{"compound": "In3BN3P", "space_group": "P3m1", "system": "+2% biaxial strain in the (11-20) plane, other dimensions held", "method": "r²SCAN", "remark": "doubtful: the smearing may have much effect on the result; without LO-TO splitting", "highest zone-center phonon [cm-1]": 862}
{"compound": "Ag1 Ca1 Ga1 La1", "space_group": "F-43m", "method": "PET-OMat-S (machine-learned potential)", "remark": "without LO-TO splitting", "highest zone-center phonon [cm-1]": 164}
{"compound": "In2 S2 Se1", "space_group": "Immm", "method": "PBEsol", "remark": "without LO-TO splitting", "highest zone-center phonon [cm-1]": 306}
{"compound": "Bi2 S2 Se1", "space_group": "R-3m", "system": "[1-100] axis strained by +1.6%, remaining dimensions unchanged", "method": "rVV10", "remark": "without LO-TO splitting", "highest zone-center phonon [cm-1]": 235}
{"compound": "Lu5 O12 Tl1 W1", "space_group": "P1", "method": "PET-OMAD-S (machine-learned potential)", "remark": "without LO-TO splitting", "highest zone-center phonon [cm-1]": 770}
{"compound": "Ag1 Ti4", "space_group": "I4/mmm", "system": "under +1.5% shear between [100] and [001]", "method": "PBEsol", "remark": "without LO-TO splitting", "highest zone-center phonon [cm-1]": 260}
{"compound": "Hf6N2O", "space_group": "P-31m", "system": "at 2.5 GPa", "method": "HSE06", "remark": "without LO-TO splitting", "highest zone-center phonon [cm-1]": 537}
{"compound": "H2 I1 La1", "space_group": "P-3m1", "system": "under +3.6% shear between [11-20] and [0001]", "method": "rVV10", "remark": "without LO-TO splitting", "highest zone-center phonon [cm-1]": 1021}
{"compound": "CaCuPtSi2", "space_group": "I-4m2", "system": "+1.2% biaxial strain in the (001) plane", "method": "HSE06", "remark": "without LO-TO splitting", "highest zone-center phonon [cm-1]": 391}
{"compound": "Ga2 S2 Se1", "space_group": "Cc", "system": "ε_biax = -1% in the (001) plane", "method": "PET-OMat-S (machine-learned potential)", "remark": "without LO-TO splitting", "highest zone-center phonon [cm-1]": 379}
{"compound": "C2 Ca1 Mg1 Rh2", "space_group": "Fmmm", "method": "r²SCAN", "remark": "without LO-TO splitting", "highest zone-center phonon [cm-1]": 853}
{"compound": "Hf2N2Se", "space_group": "P-3m1", "method": "PBEsol", "remark": "without LO-TO splitting", "highest zone-center phonon [cm-1]": 607}
{"compound": "MgZn2Se3", "space_group": "Pmn21", "method": "PBEsol", "remark": "without LO-TO splitting", "highest zone-center phonon [cm-1]": 304}
{"compound": "Ag2 Al2 La1", "space_group": "I4/mmm", "system": "+1.5% equibiaxial strain in (110), other strain components zero", "method": "HSE06", "remark": "without LO-TO splitting", "highest zone-center phonon [cm-1]": 318}
{"compound": "stannite copper zinc germanium selenide", "space_group": "I-42m", "method": "r²SCAN", "remark": "without LO-TO splitting", "highest zone-center phonon [cm-1]": 264}
{"compound": "V1 W2", "space_group": "C2/m", "method": "PBEsol", "remark": "without LO-TO splitting", "highest zone-center phonon [cm-1]": 295}